First-principles data

formula; space group; system; method; surface energy γ [J/m2]
CaIrSn2; Cmcm; (112) surface; r2SCAN+rVV10; 1.09